First-principles data

Tl2Ag2PuSe4 in C2/m was studied in r²SCAN+rVV10, where its elastic constant (C11) equals 70.2 GPa, its elastic constant (C12) equals 29.2 GPa, its elastic constant (C13) equals 30.8 GPa, its elastic constant (C22) equals 71.7 GPa, its elastic constant (C23) equals 31.9 GPa and its elastic constant (C33) equals 54.4 GPa. Within r2SCAN meta-GGA, Zr2Tc in Cmcm is found to have a mean Bader charge (Zr) of 0.89 e and a mean Bader charge (Tc) of -1.77 e. Within r2SCAN meta-GGA, Ba4MgSn3O12 in Im-3m is found to have a field gradient Vzz (Ba) of -0.87 ×10²¹ V/m², a field gradient's asymmetry (Ba) of 0.00, a quadrupole coupling size (Ba) of 4.94 MHz, a highest NQR line (Ba) of 2.47 MHz, a field gradient Vzz (Mg) of 0.00 ×10²¹ V/m² and a field gradient Vzz (Sn) of -8.75 ×10²¹ V/m². CrPTeS3 in C2/m was studied in r²SCAN+rVV10, where its mean Bader basin volume (Cr) equals 10.5 Å³, its mean Bader basin volume (P) equals 12.6 Å³, its mean Bader basin volume (Te) equals 33.9 Å³ and its mean Bader basin volume (S) equals 27.6 Å³. GdPdAl in P-62m was studied in r2SCAN meta-GGA, where its reflectance (450 nm) equals 46 %, its reflectance (550 nm) equals 50 %, its reflectance (633 nm) equals 53 % and its reflectance (650 nm) equals 54 %. BaTiO3 in P6_3/mmc was studied in r²SCAN shifted to the HSE06 gap, where its onset of direct absorption at 1 per μm equals 3.73 eV, its calculated onset above band gap equals 0.41 eV, its onset of direct absorption at 10 per μm equals 4.26 eV, its direct absorption at 589 nm equals 0.00 per μm and its efficiency of an ideal solar cell 0.5 μm thick by direct absorption equals 0.6 %. Within r²SCAN shifted to the HSE06 gap, RbBeUS4 in P2_1/m is found to have a calculated onset above band gap of 0.00 eV, an onset of direct absorption at 10 per μm of 1.47 eV, a direct absorption at 589 nm of 12 per μm and an efficiency of an ideal solar cell 0.5 μm thick by direct absorption of 31.6 %. Within r2SCAN meta-GGA, Ca6ON2F3 in C2/m is found to have a bulk over shear modulus of 2.95, a longitudinal sound speed of 5.82 km/s, a transverse sound speed of 2.81 km/s, a mean sound speed of 3.16 km/s, a Debye temperature of 376 K and a minimum lattice thermal conductivity of 1.0 W/(m K).